First-principles data

Q: What does r2SCAN+rVV10 give for Fm-3m TbTe(100) on P-4m2 InGaP2(100) [zincblende (110)]?
A: The minimum atom–atom distance between film and substrate is 2.68 Å and the interface dipole Δ is -1.21 eV.

Q: What does r2SCAN+rVV10 give for P63/mmc Ru(0001) on F-43m CdTe(110)?
A: The minimum atom–atom distance between film and substrate is 2.67 Å and the interface dipole Δ is 1.21 eV.

Q: What does r2SCAN+rVV10 give for P63/mmc C(0001) on F-43m CuI(110)?
A: The minimum atom–atom distance between film and substrate is 3.67 Å and the interface dipole Δ is -0.11 eV.

Task: estimate the r2SCAN+rVV10 result for I4/mmm Ca2ZnN2(001) on Fd-3m MgAl2O4(100).
Answer: minimum atom–atom distance between film and substrate 1.80 Å

Task: estimate the r2SCAN+rVV10 result for P63/mmc Ti2AlC(0001) on P63/mmc WSe2(0001).
Answer: minimum atom–atom distance between film and substrate 2.53 Å and interface dipole Δ 0.44 eV

Task: estimate the r2SCAN+rVV10 result for P6/mmm SrPd5(10-10) on Fm-3m RbBr(100).
Answer: minimum atom–atom distance between film and substrate 2.60 Å and interface dipole Δ 1.88 eV

Task: estimate the r2SCAN+rVV10 result for P-3m1 Ti2O(01-11) on I-42d CuBS2(110).
Answer: minimum atom–atom distance between film and substrate 2.31 Å and interface dipole Δ -0.76 eV

Task: estimate the r2SCAN+rVV10 result for Im-3m Nb(110) on Fm-3m MnO(100).
Answer: minimum atom–atom distance between film and substrate 2.20 Å and interface dipole Δ 2.33 eV

Task: estimate the r2SCAN+rVV10 result for P63/mmc Lu(0001) on F-43m SiC(110).
Answer: minimum atom–atom distance between film and substrate 2.20 Å and interface dipole Δ -1.87 eV

Task: estimate the r2SCAN+rVV10 result for P6422 TaSi2(10-10) on Pnma Ca3AsN(100).
Answer: minimum atom–atom distance between film and substrate 1.96 Å and interface dipole Δ 2.68 eV

Q: What does r2SCAN+rVV10 give for P63/mmc Cr2AlC(0001) on P21/m PbTi3O7(001)?
A: The minimum atom–atom distance between film and substrate is 1.83 Å and the interface dipole Δ is 0.18 eV.

Q: What does r2SCAN+rVV10 give for Pmmn Cu3Sn(100) on Fddd RuAl2(001)?
A: The minimum atom–atom distance between film and substrate is 2.54 Å and the interface dipole Δ is 0.16 eV.

Task: estimate the r2SCAN+rVV10 result for P63/mmc Cd(10-11) on Fm-3m CoO(100).
Answer: minimum atom–atom distance between film and substrate 2.49 Å and interface dipole Δ 0.54 eV

Q: What does r2SCAN+rVV10 give for Pmmn Ag3Sn(001) on C2/c Bi2Ti4O11(100)?
A: The minimum atom–atom distance between film and substrate is 2.17 Å and the interface dipole Δ is 0.38 eV.

Task: estimate the r2SCAN+rVV10 result for I4/mcm CuAl2(211) on Pnma SrIn2O4(100).
Answer: minimum atom–atom distance between film and substrate 1.77 Å and interface dipole Δ 0.30 eV

Task: estimate the r2SCAN+rVV10 result for P42/mnm MoO2(100) on P-4m2 HgCdTe2(100) [zincblende (110)].
Answer: minimum atom–atom distance between film and substrate 3.12 Å and interface dipole Δ 0.96 eV